CdHgTe2 (P-4m2), +2% biaxial strain in the (100) plane
functional: DFT (PBEsol)
remark: without LO-TO splitting
highest zone-center phonon: 140 cm-1